With r²SCAN, we obtain for a self-supporting film (orientation (111), thickness 3.11 nm) of iridium (Ir) [Fm$\bar{3}$m, No. 225] (slab of 14 atomic layers, ordered F adlayer (7.8 atoms/nm²) on the top surface, 300 K, transport along [10$\bar{1}$], projected onto atomic spheres) a surface-state fraction G$_{SS}$/G of the ballistic conductance (states over 75% localised within 5 Å of the surface) of 0.0 %.

With HSE, we obtain for the Ga$_{\mathrm{Mg}}$-V$_{\mathrm{Mg}}$ associate in rock-salt magnesium oxide (lowest-energy configuration for each charge state) (remark: not checked against measurements) a relaxation volume in charge state -1 with the Fermi level at the valence band maximum of 0.6 Å^3, a ΔV$_{rel}$ (q = -1, E$_{F}$ = E$_{C}$) of -9.7 Å^3, a minimum dE_f/dε over defect orientations for biaxial tensile strain in the (001) plane, q = -1, E$_{F}$ at the VBM of -15 meV/%, a biaxial strain coefficient of the defect formation energy ((001) plane, tensile positive), highest value over all orientations, charge state -1, Fermi energy at the valence-band edge of 2 meV/%, a strain derivative of the defect formation energy for uniaxial stress along [110] (tensile strain positive), charge state -1, E$_{F}$ at the VBM, minimum over defect orientations of -7 meV/% and a formation energy change per unit tensile strain under [110] uniaxial stress, highest value over orientations, q = -1, E$_{F}$ at the valence band maximum of 9 meV/%.

With DD-PBE0 on HSE06 geometries, we obtain for the N$_{\mathrm{As}}$-Sn$_{\mathrm{Ga}}$ associate in ZB gallium arsenide (charge 0, spin 1/2, about C3v symmetry, nucleus: Ga with 4 As at 2.45 to 2.47 Å, 5.95 Å from the atom with the most spin, mean of 3 alike) (remark: a mean over unlike nuclei or directions) a Voronoi atomic spin population ρ of 0.006 electrons.

Calculations on the reaction NH2* → NH* + H* (decomposition of an adsorbed fragment; the group's H moves to a surface Ge atom that is two bonds from its site, and its N atom bonds to a surface Ge atom that is bonded to its site) at neighbouring atoms of two dimers in one row (Ge-NH2 and Ge-H) on otherwise clean Ge(001)-2×1 (2.56 nm² cell) with rev-vdW-DF2//r2SCAN+rVV10 (remark: r2SCAN+rVV10 missed its lab check on barriers; a spin crossing wasn't calculated; a state with two lone dangling bonds may have a lower, spin-polarized form; may be too high, as neighbouring dimers tilt alike at a saddle) yield a forward activation energy of 1.82 eV.

Calculations on the etch step (*N)2SiF2 + HF(g) → (*N)SiF3 + *NH (HF breaking the Si-N back bond; once the site has reacted with 1 HF; the site also has a dative bond to *NH2) on Si$_{3}$N$_{4}$(0001) (β phase) covered by NH$_{2}$ at 6.0 per nm² and NH at 6.0 per nm² (surface unit cell of 1.50 nm²) with RPBE//r2SCAN+rVV10 (remark: not checked against measurements; other bonds change too) yield a reaction energy ΔE = E(product) − E(separated reactants), most favorable site found of -1.49 eV.

With r2SCAN ΔSCF on r2SCAN+rVV10 geometries, we obtain for a C atom (in C6H6N; bonded to H and 2 C; one of 5 alike) of the adsorbed product of the step OH* + aniline → NHPh* + H2O on hydroxylated α-cristobalite SiO$_{2}$(101) (single silanols, 4.9 OH/nm²) (coverage 0.61 × 10¹⁴ cm⁻²) (remark: not checked against measurements; the product may have lower forms) a core-level C 1s binding-energy shift (relative to C bonded to H and 2 C in gaseous aniline, C-C 1.39 to 1.40 Å) of 0.04 eV, an initial-state part of the C 1s shift (relative to C bonded to H and 2 C in gaseous aniline, C-C 1.39 to 1.40 Å) of 0.80 eV and a final-state (screening) part of the C 1s shift (relative to C bonded to H and 2 C in gaseous aniline, C-C 1.39 to 1.40 Å) of -0.76 eV.

With r2SCAN with semicore states, we obtain for a Ga atom (bonded to 4 O at 1.85 to 1.93 Å) in amorphous Ga-Zn-O with Ga:Zn = 5:1 (pristine structure from quench run 3) (remark: such values missed their lab check; a learned potential made the glass) a ⁷¹Ga quadrupole coupling C_Q (eQV_zz/h) of 28.2 MHz.

With r²SCAN, we obtain for one extra Ti atom in organosilicate glass (SiCOH) with a 1:1 methyl:Si ratio (charge q = +1, average of all cells) (remark: the glass is a bond-switching model; a saddle is unconfirmed; an electronic state is unsure) a Ti Bader charge, transition-state configuration of migration of 1.33 e, a net spin moment at the transition state of migration of 1.7 Bohr magnetons, a nearest-neighbor distance of Ti at the transition state of migration of 1.80 Å and a strain energy of the amorphous host at the migration saddle point of 3.51 eV.

With DD-PBE0 on HSE06 geometries, we obtain for the N$_{\mathrm{O}}$-Y$_{\mathrm{Hf}}$ associate in zircon-type hafnium silicate (charge 0, spin 1, about Cs symmetry, nucleus: O with 1 Si at 1.60 Å and 2 Hf at 2.12 to 2.27 Å, 2.7 Å from the atom with the most spin, mean of 2 alike) (remark: the sign means little, as η is near 1) a C$_{Q}$(¹⁷O) of -2.53 MHz.

Calculations on H interstitial in an amorphous In-Sn mixed oxide (In:Sn = 9:1 by moles of metal) (S4 (153-atom structural model)) with r²SCAN (remark: a learned potential made the glass; the activation energy is too high, to judge by measurements on In-Ga-Zn oxides) yield a percolation barrier for migration, referenced to the deepest site, charge +1 of 1.19 eV.

With LAK ΔSCF on r2SCAN geometries, we obtain for a metal with a share of the trapped electrons at an O vacancy (charge 0) in amorphous In-Zn oxide (In:Zn = 1:1) (remark: not checked against measurements; a learned potential made the glass; some sites may ionize in a larger cell; some sites aren't minima in HSE06; some sites include a lasting rearrangement of the glass) an average In 3d binding energy shift for 26 sites occupied by In, with respect to the In average in the defect-free film of -0.22 eV, a minimum In 3d core-level binding-energy shift over 26 In sites (relative to the In mean in the defect-free film) of -0.70 eV, an In 3d core-level binding energy shift relative to the In average in the defect-free film (maximum over 26 sites where the atom is In) of 0.20 eV, a 1σ spread of the In 3d core-level binding-energy shift over 26 sites where that atom is In of 0.24 eV, an average In 3d binding energy shift of the 10 In atoms coordinated by 3 O, with respect to the In average in the defect-free film of -0.19 eV and an average In 3d binding energy shift of the 10 In atoms coordinated by 4 O, with respect to the In average in the defect-free film of -0.20 eV.

Calculations on the aqueous cleavage of the Nb-N bond of NbO(OH)2-NHNbO(OH)2 (a cluster model of the oxidised surface of a nitride of Nb) by H3PO4 (3 further explicit waters, etchant at 1 mol/L, a path on which the metal first binds the new group) with LC-ωPBE-D3(BJ)/SMD//B3LYP-D4 (remark: this method missed its lab check; includes the metal's uptake of water; the metal may hold too few waters; forms with a further bridge, which can be much lower, were left out) yield a ΔG of the product complex vs. separated reactants (25 °C) of -162.9 kJ mol⁻¹.

With HSE06-D3(BJ) on r2SCAN+rVV10 geometries, we obtain for an antiparallel bilayer of Sb2Te3 midway between AbCaB CbAcB and AbCaB AcBaC stacking (sites lettered from the bottom, anions in capitals) (remark: not checked against measurements; sensitive to the layer spacing, which this method didn't relax) an energy relative to AbCaB CbAcB stacking of 47.65 meV per unit cell.

Calculations on the wet-chemical step in which aqueous HF$_{2}$⁻ breaks the Si-Br bond on post-halogen-etch silicon (modeled as the cluster Si(SiH$_{3}$)$_{3}$-Br) (1 M etchant, no further explicit water, associative path) with ωB97M-V/SMD//B3LYP-D4 (remark: this method missed its lab check; no saddle was found, so a constrained structure stands in for it; with so few waters the separated reactants lie too high, so the etchant seems too reactive) yield an electronic energy of TS1 (Si–F bond formation and H transfer) relative to the separated reactants of -23.1 kJ mol⁻¹ and a TS2 electronic energy (Si-Br bond breaks, vs. free reactants) of -82.5 kJ mol⁻¹.

Calculations on polar o-Hf$_{0.5}$Zr$_{0.5}$O$_{2}$ with 3.12% of the cations replaced by Ba and 1.56% of the O sites left vacant as compensation (film orientation (001), biaxial strain -1%, one Zr$_{16}$Hf$_{15}$BaO$_{63}$ SQS, switching path: uniform, polar ↔ spacer layer swap) with r2SCAN+rVV10 yield a volume per cation site at the transition state of 33.45 Å^3 and a calculated band gap (at the transition state) of 4.33 eV.

Calculations on an O atom (neighbours Ga at 1.88 Å (which has 4 O), Zn at 1.99 Å (4 O), Zn at 2.01 Å (4 O), Zn at 2.02 Å (4 O); 2.99 Å from the defect) at an O vacancy holding one H (charge +1; as H on metal; the missing O was bonded to 2 Ga and 1 Zn; nearest metals Ga at 1.8 Å, Zn at 2.2 Å, Ga at 2.9 Å, Zn at 3.1 Å and Zn at 3.2 Å) in amorphous oxide with a metal composition of In:Ga:Zn = 1:1:2 with LAK ΔSCF on r2SCAN geometries (remark: not checked against measurements; a learned potential made the glass; includes a lasting rearrangement of the glass; without the cell's charged background, about 0.2 eV higher per unit of positive charge) yield an O 1s chemical shift in binding energy, referenced to the average of all O sites in the defect-free film of 1.16 eV.